Ga0.5625Al0.4375As/Hg0.4375Zn0.5625S0.5625Se0.4375 heterojunction (substrate: In0.6875Al0.3125P(110)) / HSE06 with spin–orbit coupling / valence band offset ΔEv (positive if lower in Hg0.4375Zn0.5625S0.5625Se0.4375) 0.663 eV / calculated energy gap of Ga0.5625Al0.4375As 1.59 eV / calculated energy gap of Hg0.4375Zn0.5625S0.5625Se0.4375 1.34 eV
I4/mmm TiGa3(001) grown on P4/nmm WO3(001) / r2SCAN+rVV10 / smallest cross-interface atomic separation 1.89 Å / interface dipole -1.67 eV